## substitutional P on Ti sites at the (131) twin boundary of C54-TiSi2, substituting on the most open Ti site, one solute atom per 0.73 nm², with a the shortest axis and c the longest
DFT (r2SCAN) results
remark: not checked against measurements
energy of the segregated solute minus that of the solute on a substitutional site in bulk TiSi2: -0.97 eV